crystal & space group & case & method & result & experimental value \\
\hline
Hf$_{2}$GaN & P6$_{3}$/mmc & - & r2SCAN & density 11.90 g/cm3; cohesion energy 6.30 eV atom⁻¹; Fermi-level density of states 0.287 per eV per atom & - \\
ZrTi2Ni9 & R-3m & - & r2SCAN & density 8.34 g/cm3; energy relative to competing phases 21 meV per atom; cohesion energy 5.18 eV atom⁻¹; Fermi-level density of states 0.23 per eV per atom & - \\
Ba$_{8}$Sr$_{23}$RhO$_{32}$ & Pmmm & - & PBE0 & density 5.37 g/cm3; energy relative to competing phases 79 meV per atom & - \\
PdRh2Se4 & C2/m & - & r2SCAN & density 7.73 g/cm3; energy relative to competing phases 46 meV per atom; cohesion energy 4.02 eV atom⁻¹; Fermi-level density of states 0.52 per eV per atom & - \\
Y$_{2}$In & P6$_{3}$/mmc & - & r2SCAN & density 5.70 g/cm3; energy relative to competing phases -2 meV per atom; cohesion energy 4.04 eV atom⁻¹; Fermi-level density of states 0.82 per eV per atom & - \\
HfPd$_{6}$Ge & P4/mmm & - & r2SCAN & density 12.06 g/cm3; energy relative to competing phases 46 meV per atom; cohesion energy 4.97 eV atom⁻¹; Fermi-level density of states 0.19 per eV per atom & - \\
KFeMo2O8 & P-3m1 & - & r2SCAN+U & density 3.48 g/cm3; energy relative to competing phases -7 meV per atom & KFeMo2O8 (P-3c1): density 3.48 g/cm³ (X-ray density) \\
ZnSc2O4 & Fd-3m & - & LDA & density 4.58 g/cm3; energy relative to competing phases 47 meV per atom & - \\
CaBeO$_{2}$ & P3$_{1}$21 & - & r2SCAN & density 3.21 g/cm3; energy relative to competing phases 33 meV per atom; cohesion energy 5.96 eV atom⁻¹ & - \\
RbSn3Te4 & Cmmm & - & r2SCAN+rVV10 & density 5.87 g/cm3; energy relative to competing phases 84 meV per atom; cohesion energy 3.07 eV atom⁻¹; Fermi-level density of states 0.56 per eV per atom & - \\
SrCrTeO6 & C2 & - & r2SCAN+U & density 4.93 g/cm3; energy relative to competing phases 13 meV per atom & - \\
rhombohedral KDyTe2 & R-3m & - & r2SCAN & density 5.34 g/cm3; energy relative to competing phases -151 meV per atom & - \\
AgTh$_{4}$Se$_{3}$ & I4/mmm & - & r2SCAN+rVV10 & density 9.87 g/cm3; energy relative to competing phases 18 meV per atom; cohesion energy 5.91 eV atom⁻¹; Fermi-level density of states 0.57 per eV per atom & - \\
Sr$_{2}$Cu$_{3}$O$_{5}$ & Cmmm & - & r2SCAN+U & density 5.61 g/cm3; energy relative to competing phases 10 meV per atom & - \\
Na$_{2}$Fe(SO$_{4}$)F$_{3}$ & P2$_{1}$/m & - & r2SCAN+U & density 3.12 g/cm3; energy relative to competing phases 3 meV per atom & - \\
AgGaSnSe$_{4}$ & I$\bar{4}$ & - & r2SCAN & density 5.27 g/cm3; energy relative to competing phases 3 meV per atom; cohesion energy 3.21 eV atom⁻¹ & AgGaSnSe4 (tetragonal): density 5.419 g/cm³ (calculated from X-ray cell) \\
YCu$_{6}$Si$_{2}$ & P4/mmm & - & r2SCAN & density 7.04 g/cm3; energy relative to competing phases 40 meV per atom; cohesion energy 4.40 eV atom⁻¹; Fermi-level density of states 0.33 per eV per atom & - \\
Mo3P & C2/m & - & r2SCAN & density 9.06 g/cm3; cohesion energy 5.29 eV atom⁻¹; Fermi-level density of states 0.656 per eV per atom & Mo3P (α-V3S type, I-42m): density 9.07 g/cm³ (298 K) \\
ordered SrSe$_{0.75}$S$_{0.25}$ & R$\bar{3}$m & - & r2SCAN+rVV10 & density 4.35 g/cm3; energy relative to competing phases 4 meV per atom; cohesion energy 4.78 eV atom⁻¹ & - \\
CoZn$_{3}$ & I4/mmm & - & r2SCAN & density 8.33 g/cm3; energy relative to competing phases 34 meV per atom; cohesion energy 2.32 eV atom⁻¹; Fermi-level density of states 0.13 per eV per atom & - \\
CaRuPF & P4/nmm & - & r2SCAN & density 5.02 g/cm3; energy relative to competing phases -6 meV per atom; cohesion energy 5.40 eV atom⁻¹; Fermi-level density of states 0.27 per eV per atom & - \\
CaV2O6 & C2/m & - & r2SCAN & density 3.10 g/cm3; energy relative to competing phases -11 meV per atom; cohesion energy 5.98 eV atom⁻¹ & - \\
Sr$_{3}$Zn & P4/mmm & non-spin-polarized & r2SCAN+rVV10 & density 3.32 g/cm3; cohesion energy 1.96 eV atom⁻¹; Fermi-level density of states 0.804 per eV per atom & - \\
Mg$_{8}$NiAl$_{15}$O$_{32}$ & R$\bar{3}$m & - & r2SCAN & density 3.67 g/cm3; energy relative to competing phases 4 meV per atom; cohesion energy 6.06 eV atom⁻¹ & - \\